compound & space group & theory & one-third of the trace of the high-frequency dielectric tensor & long-wavelength refractive index n$_∞$ averaged over polarisation directions \\
\hline
ordered Cs$_2$PdTe$_{1.5}$Se$_{0.5}$ & Pm & PBEsol & 7.497 & 2.738 \\